Calculated properties

chalcopyrite CdGeP2 (I-42d)
functional: strained cells' stresses (r²SCAN)
longitudinal elastic stiffness given to AMSET: 126 GPa

magnesium cadmium oxide MgCd2O3 (Cmc21)
functional: strained cells' stresses (r²SCAN)
longitudinal elastic stiffness given to AMSET: 145 GPa